DFT results

According to RPBE-D3//r2SCAN+rVV10, WCl6 adsorbed on bare monoclinic HfO2(-111) (coverage 0.76 per nm², reacted: split into WCl5 (on Hf and O) and Cl (on Hf), 1 W-Cl bond opened) (remark: not checked against measurements; other products may be lower) has a reactive adsorption energy from the gas (negative if exothermic) of -2.88 eV.